transition-state theory on rev-vdW-DF2//r²SCAN+rVV10 run on clean Si(001)-2×1 with rebonded SB steps, reaction SiH2Cl2(g) → SiHCl2* + H* (dissociative adsorption) at two neighbouring rebonded atoms at a step's foot (bare Si and bare Si), 4.73 nm² cell (remark: r2SCAN+rVV10 missed its lab check on barriers; the steps were kept buckled, though a level form with spins is lower in some methods) finished: log10(rate/s⁻¹) per free site from the gas at 1 Torr, 400 °C = 3.8, log10(rate/s⁻¹) per free site from the gas at 1 Torr, 600 °C = 3.3, log10(rate/s⁻¹) per free site from the gas at 1 Torr, 800 °C = 3.0, log10(rate/s⁻¹) per free site from the gas at 1 Torr, 1000 °C = 2.9, lg(k/s⁻¹), adsorbed state → TS, at 400 °C = 10.5, lg(k/s⁻¹), adsorbed state → TS, at 600 °C = 10.9
transition-state theory on RPBE//r²SCAN+rVV10 run on (101) surface of α-cristobalite SiO₂ with a single-silanol density of 4.9 nm⁻², etch step (*O)2SiF2 + CH3F(g) → (*O)SiF3 + *OCH3 (CH3F breaking the Si-O back bond; once the site has reacted with 1 HF), computational cell spanning 1.63 nm² in the surface plane (remark: r2SCAN+rVV10 missed its lab check on barriers) finished: log10(r/s⁻¹) for barrier crossing per vacant site from the gas at 1 Torr and 25 °C = -45.1, log10(r/s⁻¹) for barrier crossing per vacant site from the gas at 1 Torr and 250 °C = -25.0, log10(r/s⁻¹) for barrier crossing per vacant site from the gas at 1 Torr and 600 °C = -14.0